Simulation summary

Task: estimate the HSE result for Ga on Sn's site beside a vacancy of S in free-standing monolayer 1T-SnS2 (remark: a lower bound, as the guest's own compounds aren't counted; not checked against measurements).
Answer: E_form (neutral, Sn-rich, solid Ga reservoir) 0.54 eV and E_form (neutral, S-rich, solid Ga reservoir) -0.14 eV

Task: estimate the HSE result for Ca on Zr's site next to Nb on Zr's site in monoclinic ZrO2 (P21/c) (in its lowest form at each charge) (remark: not checked against measurements).
Answer: lowest principal elastic dipole moment at charge -1 and E_F = E_v (positive sign: defect expands the lattice) 1.6 eV, middle of the three eigenvalues of the elastic dipole P, charge state q = -1, Fermi level pinned at the VBM, P > 0 for expansion 2.4 eV and largest principal elastic dipole component, q = -1, Fermi level referenced to and set at the VBM (positive sign for lattice dilation) 8.7 eV

Q: What does ωB97X-D3(BJ) give for gaseous Se(NEtMe)2 (name: bis(ethylmethylamido)selenium)?
A: The Hirshfeld charge on Se is 0.15 e and the Hirshfeld charge on each ethylmethylamido ligand is -0.07 e.

Task: estimate the DD-PBE0 on HSE06 geometries result for O replacing N complexed with Hf replacing Al (O_{N}–Hf_{Al}) in wurtzite AlN (P6_3mc) (charge -1, spin 1/2, about Cs symmetry, nucleus: Al with 4 N at 1.86 to 1.90 Å, 3.32 Å from the atom with the most spin, mean of 2 alike) (remark: the sign means little, as η is near 1).
Answer: ²⁷Al nuclear quadrupole coupling constant (NQCC) -1.87 MHz

Task: estimate the RPBE//r²SCAN+rVV10 result for the etch step CCl4(g) → CCl3 (on 1 Si) + Cl (on 1 Si), where the CCl3 is held only through its Cl, with no bond from its C to the surface (CCl4 breaking its C-Cl bond) on bare 4H-SiC(11-20) (1.07 nm² cell) (remark: not checked against measurements; a far lower form of the product probably exists).
Answer: reaction energy from the separated reactants to the product 0.01 eV

Task: estimate the DD-PBE0 on HSE06 geometries result for N replacing O complexed with Al replacing Hf (N_{O}–Al_{Hf}) in ferroelectric orthorhombic HfO2 (charge -1, spin 1/2, on the O site with 3 Hf at a mean 2.10 Å, about C1 symmetry, nucleus: Hf with 6 O at 2.02 to 2.31 Å and 1 N at 2.22 Å, 2.22 Å from the atom with the most spin, mean of 2 alike) (remark: the electron may be partly the host's own).
Answer: Voronoi spin population of the atom -0.004 electrons

Task: estimate the HSE06-D3(BJ)//r²SCAN+rVV10 with a ωB97M-V cluster correction result for the reaction O-GaEt2* + H2O2 → O-GaEt(OOH)* + C2H6 (co-reactant's ligand exchange; following O-H* + GaEt3 → O-GaEt2* + C2H6; the grafted Ga is bonded to one O and one OH of the surface) on α-cristobalite SiO2(101) with 4.9 single silanols per nm² (1.63 nm² cell) (remark: not checked against measurements; includes a rearrangement of the surface).
Answer: binding energy of the reactant to the surface (negative if bound) -0.77 eV

Task: estimate the RPBE//rev-vdW-DF2 result for the reaction CH3CH2I* → C2H5* + I* on Ru(0001) precovered with 9.8 O per nm² (1.02 nm² cell) (remark: not checked against measurements; the layer rearranges into a higher form than its reference, and a lower one may exist).
Answer: surface reaction energy ΔE, each adsorbate in its own cell -0.10 eV

Q: What does HSE give for Cr replacing Ge (Cr_{Ge}) in rutile GeO2 (P4_2/mnm) (charge +1, spin 1/2, about D2h symmetry, nucleus: O with 3 Ge at 1.87 to 1.92 Å, 3.34 Å from the atom with the most spin, mean of 4 alike)?
A: The oxygen-17 hyperfine interaction tensor eigenvalue closest to zero is -0.28 MHz, the oxygen-17 hyperfine interaction tensor eigenvalue with the middle absolute value is -0.65 MHz, the principal component of A(¹⁷O) with the largest absolute value is -1.07 MHz and the core contribution to the ¹⁷O Fermi contact term is -0.32 MHz.

Task: estimate the B3LYP-D4/C-PCM with 12 explicit outer waters result for [WO(C3H2O4)(OH)(H2O)2] in aqueous solution (octahedral, doublet, ligand bound by 2 carboxyl O; ligand, in any protonation state: malonate).
Answer: mean W–O_carboxyl distance 2.056 Å, average W=O bond length 1.726 Å, mean W–O(hydroxido) bond length 1.944 Å, mean W–O(H2O) bond length 2.170 Å, number of solute–H···OH₂ hydrogen bonds to the outer waters 5 and count of accepted hydrogen bonds from outer-sphere water 5

Q: What does HSE06 on r²SCAN+rVV10 geometries give for anatase TiO2 with 2 Y for Ti and 1 Mo for Ti in 16 formula units (lowest arrangement found, stress-free) (remark: the same calculation in r2SCAN+rVV10 missed its lab check; the rutile cell is partly reconstructed; the rutile cell can't hold a distortion that may lower it; these methods wrongly put other TiO2 phases below rutile)?
A: The energy relative to rutile is -89.3 meV per formula unit.

Q: What does r²SCAN give for zinc impurity at the CSL Σ9 (114)[1-10] symmetric tilt boundary in fcc iridium (solute at the Ir site with the most free volume, 1 atom per 1.25 nm²) (remark: this method missed its lab check)?
A: The segregation energy ΔE_seg from a bulk Ir substitutional site (negative if bound) is -0.42 eV.

Task: estimate the r²SCAN result for In at the Σ19 (331)[1-10] symmetric tilt grain boundary in fcc Cu (substituting for Cu 1.8 Å from the boundary plane, one solute atom per 1.11 nm²) (remark: this method missed its lab check).
Answer: segregation energy ΔE_seg from a bulk Cu substitutional site (negative if bound) -0.19 eV

Task: estimate the ωB97X-D3(BJ) result for an intermediate of the gas-phase ligand exchange RuHF4 + BH3 → RuH2F3 + BH2F (quartet, with both the old and the new bonds).
Answer: B–F distance (bond formed in the reaction) 1.50 Å and Mayer bond order of the B–F bond formed in the reaction 0.66

Task: estimate the r²SCAN ΔSCF result for S replacing O complexed with Li replacing Ga (S_{O}–Li_{Ga}) in beta-Ga2O3 (C2/m) (charge +2, on the Ga site with 6 O at 1.94 to 2.07 Å and the O site with 4 Ga at 1.87 to 2.07 Å, atom: Li with 4 O at 1.78 to 2.12 Å, 1 S at 2.30 Å and 2 Ga at 2.58 Å, part of the defect) (remark: such values missed their lab check, which had only other elements).
Answer: Li 1s binding energy minus that of lithium substituting for gallium in charge state -2 1.45 eV, initial-state component of the Li 1s XPS chemical shift, referenced to lithium substituting for gallium in the -2 charge state 1.88 eV and final-state relaxation contribution to the Li 1s BE shift (reference: Li on the Ga sublattice at charge -2) -0.43 eV

Q: What does rev-vdW-DF2 give for Zn_6 on bare Si(100)-p(2×2) with tilted (buckled) dimers (putative global minimum, unreacted with the surface) (remark: the same calculation in r2SCAN+rVV10 missed its lab check)?
A: The per-atom dissociation energy of the supported cluster into isolated adatoms is 0.19 eV, the dissociation energy for loss of one atom as an isolated adatom is 0.52 eV, the formation energy per metal atom (reference: bulk metal) is -0.16 eV, the energy released per atom on forming the adsorbed cluster from free gas-phase atoms (positive if exothermic) is 1.26 eV, the energy cost of dividing into two surface-bound clusters with 4 and 2 atoms is 0.92 eV and the energy cost of dividing into two surface-bound clusters with 3 and 3 atoms is 1.06 eV.